Computed values

ZrAlN2 [I41/amd]
functional: HSE06
average DOS within approximately ±0.2 eV of the Fermi level: 0.190 states/eV per atom

Nb2VCu [Ama2]
functional: PBEsol
average DOS within approximately ±0.2 eV of the Fermi level: 1.367 states/eV per atom
near-EF spin polarization: 8.05 %
maximum local spin moment: 0.407 Bohr magnetons